Calculated properties

[rVV10] ScHCl in R-3m, neutral native Cl interstitial, 24-atom cell, from the pure elements: defect formation energy = 1.29 eV
[SevenNet-0+D3(BJ) (machine-learned potential)] Ga3AlP3As in Pmm2, neutral Ga vacancy defect (site 3 of 3), 32-atom cell, from the pure elements: defect formation energy = 2.58 eV
[PET-OMat-S (machine-learned potential)] Zr2AgIn in I4/mmm, neutral In vacancy defect, 32-atom cell, from the pure elements: defect formation energy = 2.44 eV
[GGA-PBEsol] MgY3Ag4 in P4/mmm, neutral Ag vacancy defect, 32-atom cell, from the pure elements: defect formation energy = 1.21 eV
[GGA-PBEsol] ordered In0.375Ga0.625As in Fmm2, neutral As vacancy defect (next to 4 Ga), 32-atom cell, from the pure elements: defect formation energy = 2.98 eV
[GGA-PBEsol] Sr4MoVO8 in Cmmm, neutral O vacancy defect (next to 1 Mo), 28-atom cell, from the pure elements (remark: doubtful): defect formation energy = 5.70 eV
[LDA] Pt3NiAl5 in P3m1, neutral native Ni interstitial, 36-atom cell, from the pure elements (remark: doubtful: it includes the strain energy of another functional's geometry): defect formation energy = -1.25 eV
[HSE] MgTiZn6 in P4/mmm, neutral Zn-on-Mg antisite defect, 32-atom cell, from the pure elements (remark: doubtful: it includes the strain energy of another functional's geometry): defect formation energy = 0.20 eV